DFT results

[r2SCAN+rVV10] DyNiGe2 (Immm): W_ad on Al(111) (r²SCAN+rVV10) = 1.99 J/m²
[r2SCAN+rVV10 with HSE06 band edges] InSb(110) on top of RbNdO2(0001), fit 2 (remark: 4f levels left out): valence band offset (InSb relative to RbNdO2) = 0.0743 eV, conduction band offset (InSb relative to RbNdO2) = -4.63 eV
[r2SCAN+rVV10] KI(100)/KCl(100) junction: separation work = 0.164 J/m², d_min (film–substrate) = 3.23 Å, interface dipole barrier = 0.169 eV
[r2SCAN+rVV10] LaAlO3(11−20) covered by RuAl(110) (remark: this method failed a lab check: a work of adhesion's change between two substrates): ideal work of separation (W_sep) = 1.65 J/m², min(W_sep, 2γ_metal) = 1.65 J/m², Young's contact angle = 113 deg
[r2SCAN+rVV10 with HSE06 band edges] NaBr(100) on top of Ba3MgNb2O9(01-11): valence band offset (NaBr relative to Ba3MgNb2O9) = 1.10 eV, conduction band offset (NaBr relative to Ba3MgNb2O9) = 2.18 eV
[r2SCAN+rVV10 with HSE06 band edges] MoSeS on MoSSe: conduction band offset (MoSeS relative to MoSSe) = -0.677 eV
[DFT (r2SCAN)] TiTa3Fe4Sb4 (P-43m): cell volume per atom = 17.2 Å^3/atom
[r2SCAN+rVV10] Pnma SrHfO3(010) on P42/nmc HfO2(001), fit 2: separation work = 1.80 J/m², d_min (film–substrate) = 2.00 Å, interface dipole barrier = -0.823 eV
[DFT (r2SCAN)] Zr2BeB3 (P6/mmm): mass of Mg taken up in step 1 relative to initial sample mass = 1.3 %
[r2SCAN+rVV10] Pbam Ru5Si3(100) on P63mc AlN(10-10): d_min (film–substrate) = 1.76 Å, interface dipole barrier = 0.264 eV
[DFT (r2SCAN)] YGa3 (P6_3/mmc): formation enthalpy = -0.58 eV per atom
[r2SCAN with hybrid band edges] a-ZrO2 in contact with 4H-SiC (remark: a learned potential made the glass): valence band offset (4H-SiC relative to ZrO2) = 2.04 eV
[r2SCAN+rVV10] NaCl(110)/Au2O3(110) junction: d_min (film–substrate) = 2.26 Å
[r2SCAN+rVV10] NaCl(100)/NdS2(100) junction: separation work = 0.742 J/m², d_min (film–substrate) = 2.68 Å, interface dipole barrier = -1.67 eV
[DFT (r2SCAN)] 3C-SiC (F-43m), partner: Al(001): r2SCAN work of adhesion to Al(001) = 2.23 J/m², wetting ratio W_ad/2γ with Al(001) (r²SCAN) = 1.04, γ_int with Al(001) (r2SCAN) = 2.04 J/m²
[r2SCAN+rVV10] two-layer graphene: interfacial normal stiffness = 107 GPa/nm, tangential stiffness = 12.6 GPa/nm, gap between the layers' outermost nuclei = 3.38 Å
[r2SCAN+rVV10] Bi2O2Se(103)/Bi2TeO6(111) junction: separation work = 0.894 J/m², d_min (film–substrate) = 2.21 Å, interface dipole barrier = 0.0517 eV
[r2SCAN+rVV10] ZrB2(10-11)/GaP(110) junction: d_min (film–substrate) = 1.95 Å, interface dipole barrier = -0.489 eV
[DFT (r2SCAN)] Sc3MnO (Pm-3m): magnetization M = 0.76 μB per atom
[r2SCAN+rVV10] PbF2(111)/triclinic HfZrO4(001) [baddeleyite (001)] junction: separation work = 1.56 J/m², d_min (film–substrate) = 2.13 Å, interface dipole barrier = -1.44 eV
[r2SCAN+rVV10] Pt2Si(101)/cubic ZrO2(110) junction: d_min (film–substrate) = 2.27 Å, interface dipole barrier = 1.41 eV
[DFT (r2SCAN)] Zr3P(111) surface (P4_2/n): surface energy γ = 1.87 J/m²
[r2SCAN+rVV10 with HSE06 band edges] Ti5Si4(001)/Sr3SiO5(101) (remark: this method failed a lab check: a barrier's change between two metals on one substrate): electron Schottky barrier = 1.92 eV, hole Schottky barrier = 3.69 eV
[r2SCAN+rVV10 with HSE06 band edges] HfTe2(0001)/Ag3AsSe3(11-20) (remark: this method failed a lab check: a barrier's change between two metals on one substrate): electron Schottky barrier = 1.32 eV, hole Schottky barrier = 0.0273 eV